First-principles data

With r2SCAN meta-GGA, we obtain for Ru3V2 (I4/mmm) (remark: without LO-TO splitting) a top zone-centre optical mode of 324 1/cm.